Computed values

| formula | symmetry | functional | net magnetic moment μ [μB/atom] |
|---|---|---|---|
| Sn₂AgSe₃ | C2/m | r²SCAN+rVV10 | 0.00 |
| yttrium hafnate pyrochlore | - | r²SCAN0 | 0.00 |